Computed values

formula, system, functional, remark, Δ_rG at 25 °C and gas partial pressures of 1 bar each [eV], Δ_rG at 400 °C and gas partial pressures of 1 bar each [eV], Δ_rG at 900 °C and gas partial pressures of 1 bar each [eV]
a-Al3O3N, "reaction Al-O + HCl → Al-Cl + H-O of one molecule with one Al-O bond, attack at Al bearing 2 O and 2 N, one 1.76 Å bond chosen as representative, leaving O attached to 3 Al with its other bonds 93° and 137° from it", r²SCAN+rVV10, this method missed its lab check on reaction energies; a learned potential made the glass; other bonds change too; the search is unsure in glasses with a metal; the attacked bond doesn't fully break, 2.58, 3.20, 4.00
a-TeO2, "reaction Te-O + HF → Te-F + H-O of one molecule with one Te-O bond, attack on Te bonded to 4 O, cleaving one typical 2.13 Å bond to O that bridges 2 Te at 132°", r²SCAN+rVV10, this method missed its lab check on reaction energies; a learned potential made the glass; other bonds change too; the molecule splits at another bond first; the attacked bond doesn't fully break, 0.32, 0.90, 1.64